compound  symmetry  theory  result
scandium copper nickel germanide (Sc₂CuNi₅Ge)  #8  LDA  electronic density of states near the Fermi level (within about 0.4 eV) 0.656 states/eV per atom
Co₃GaAl₂In intermetallic  #12  GGA-PBEsol  electronic density of states near the Fermi level (within about 0.4 eV) 0.575 states/eV per atom; electron spin polarization in an energy window around EF 1.88 %; highest spin magnetic moment among all atomic sites 0.300 μB; mixing energy relative to Co₃GaAl₃ and Co₃GaIn₃ in the R3̄m structure 38.14 meV/atom